Calculated properties

Formula  Space group  System  Theory  Remark  Top optical phonon [cm⁻¹]  lab value
rhombohedral In5N2AsSb2  R3m, #160  -  PET-OMat-S (machine-learned potential)  without LO-TO splitting  485  -
tetragonal Cs2MoOF5  I4mm, #107  (001) plane strained biaxially by -2.4%  PBEsol0  without LO-TO splitting  995  -
Cd3Zn2STe4  Cm  -1.2% biaxial strain in the (010) plane  HSE06  without LO-TO splitting  288  -
triclinic CsNbOBrCl3  P1, #1  cell parameters taken from CsVOBrCl3  r2SCAN  without LO-TO splitting  964  -
rutile RuO2  -  (001) plane strained biaxially by -1.5%  PBEsol  without LO-TO splitting  753  unstrained RuO2 (rutile, P42/mnm): highest zone-centre phonon = 716 cm⁻¹ (single crystal, B2g, highest of Raman-active modes only, Raman scattering)
tetragonal Li2AuH5  I4mm, #107  -  PET-OMat-S (machine-learned potential)  without LO-TO splitting  2018  -
tetragonal La4IrZn3  P4/mmm, #123  -  PBEsol  without LO-TO splitting  155  -
monoclinic Y2AgF8  C2/m, #12  cell parameters taken from La2AgF8  PET-MAD-S 1.6 (machine-learned potential)  without LO-TO splitting  433  -
cubic IrAg7  Fm-3m, #225  (001) biaxial strain, ε∥ = +3%, ε⊥ = 0  r2SCAN  without LO-TO splitting  158  -
TiN  -  (111) plane strained biaxially by +1%  GFN1-xTB (tight binding)  without LO-TO splitting  277  -
tetragonal Zr3AgZn2  P4mm, #99  -  MACE-MPA-0 (machine-learned potential)  without LO-TO splitting  168  -
tetragonal LiSr2PO  P4/mmm, #123  -  PBEsol  without LO-TO splitting  397  -
ZnHg3Te4  Amm2  -  PET-OMAD-S (machine-learned potential)  without LO-TO splitting  169  -
tetragonal Ba2Ag2SeTeF2  P4mm, #99  (100) plane strained biaxially by +1.5%  r2SCAN  without LO-TO splitting  251  -
rhombohedral BaSrS2O8  R-3, #148  under 5 GPa pressure  PBEsol  without LO-TO splitting  1157  -
tetragonal KSrSb  P4/nmm, #129  -  rVV10  without LO-TO splitting  140  -
Sc2SbTe  P4/mmm  -  HSE06  without LO-TO splitting  221  -
orthorhombic Y2InSi  Amm2, #38  -  PET-OMAD-S (machine-learned potential)  without LO-TO splitting  276  -
trigonal Cu2Al3  P-3m1, #164  uniaxial strain ∥ [11-20]: -1%  EAM (force field)  without LO-TO splitting  412  -
orthorhombic Zr2CSi  Pmc21, #26  -  PET-MAD-S 1.6 (machine-learned potential)  without LO-TO splitting  468  -
rhombohedral Pb4SSe2Te  R3m, #160  under 2 GPa pressure  r2SCAN  without LO-TO splitting  207  -
monoclinic MgCdHgSe3  Cm, #8  -  PBEsol  without LO-TO splitting  275  -
monoclinic Ba2AuIn3  Cm, #8  under 8 GPa pressure  HSE06  without LO-TO splitting  167  -
Cu2Ga2SeTe3  C2  -3.6% biaxial strain in the (001) plane, other dimensions held  HSE06  without LO-TO splitting  254  -